Formula & Case & Functional & Remark & Result \\
\hline
a-In-Zn-O (cation ratio In:Zn = 1:3) & O atom (bonded to 4 Zn; 3.89 Å from the defect) at interstitial H (charge +1; as a hydroxyl; nearest metals Zn at 2.4 Å, Zn at 2.4 Å, Zn at 2.5 Å, Zn at 2.9 Å and Zn at 2.9 Å) & r2SCAN meta-GGA & such values missed their lab check; a learned potential made the glass; the sign means little, as η is near 1 & ¹⁷O quadrupole coupling constant (C_Q) -1.86 MHz; asymmetry parameter η of the electric field gradient tensor 0.98 \\
In2O3 in the amorphous state & O atom (bonded to 3 In at 2.09 to 2.23 Å), no defects, quench #1 & r²SCAN with semicore states & such values missed their lab check; a learned potential made the glass & ¹⁷O quadrupole coupling constant (C_Q) 2.25 MHz \\
amorphous 1:3:2 indium-gallium-zinc oxide & O atom (bonded to 2 Ga and 1 Zn; 2.76 Å from the defect) at an O vacancy (charge +2; the missing O was bonded to 1 In and 2 Ga; nearest metals Ga at 2.3 Å, In at 2.3 Å, Ga at 2.8 Å, Ga at 3.2 Å and Ga at 3.2 Å) & LAK on r²SCAN geometries & such values missed their lab check; a learned potential made the glass & ¹⁷O quadrupole coupling constant (C_Q) 5.70 MHz \\
amorphous 1:1:2 indium-gallium-zinc oxide & O atom (bonded to 1 In and 2 Zn; 3.49 Å from the defect) at interstitial H (charge +1; as a hydroxyl; nearest metals In at 2.5 Å, Zn at 2.5 Å, In at 2.7 Å, In at 2.7 Å and Zn at 2.7 Å) & r2SCAN meta-GGA & such values missed their lab check; a learned potential made the glass & ¹⁷O quadrupole coupling constant (C_Q) -2.06 MHz; asymmetry parameter η of the electric field gradient tensor 0.42 \\
amorphous 3:1:2 indium-gallium-zinc oxide & O atom (bonded to 3 In and 1 Zn; 3.07 Å from the defect) (the 3rd highest in coupling of 3 such) at interstitial H (charge -1; as a hydroxyl; nearest metals Zn at 2.3 Å, Zn at 2.5 Å, In at 2.6 Å, In at 2.6 Å and In at 2.9 Å) & LAK on r²SCAN geometries & such values missed their lab check; a learned potential made the glass; it may ionize in a larger cell; metals trap two of the electrons, and in HSE06 such forms are almost never as stable as charge +1 & ¹⁷O quadrupole coupling constant (C_Q) -2.10 MHz \\
amorphous InGaZnO4 generated with a cooling rate of 3 K/ps & O atom (bonded to 1 In, 1 Ga and 1 Zn; 2.90 Å from the defect) at an O vacancy (charge 0; the missing O was bonded to 1 In, 1 Ga and 2 Zn; nearest metals Zn at 1.4 Å, Zn at 1.7 Å, In at 2.3 Å, Ga at 2.7 Å and Ga at 3.1 Å) & HSE06 on r²SCAN geometries & such values missed their lab check; a learned potential made the glass; includes a lasting rearrangement of the glass & ¹⁷O quadrupole coupling constant (C_Q) -4.53 MHz \\
amorphous Ga-Zn oxide (Ga:Zn = 2:1) & O atom (bonded to 3 Ga; 2.72 Å from the defect) at an O vacancy holding one H (charge +1; as H on metal; the missing O was bonded to 2 Ga and 2 Zn; nearest metals Ga at 1.8 Å, Zn at 2.1 Å, Ga at 2.4 Å, Zn at 2.6 Å and Ga at 3.4 Å) & r2SCAN meta-GGA & such values missed their lab check; a learned potential made the glass & ¹⁷O quadrupole coupling constant (C_Q) 5.74 MHz; asymmetry parameter η of the electric field gradient tensor 0.28 \\
a-Ga-Zn-O (cation ratio Ga:Zn = 1:1) & O atom (bonded to 1 Ga and 3 Zn; 3.61 Å from the defect) at an O vacancy (charge +2; the missing O was bonded to 1 Ga and 2 Zn; nearest metals Ga at 1.8 Å, Zn at 2.1 Å, Zn at 2.2 Å, Ga at 3.2 Å and Zn at 3.5 Å) & LAK on r²SCAN geometries & such values missed their lab check; a learned potential made the glass & ¹⁷O quadrupole coupling constant (C_Q) 3.39 MHz \\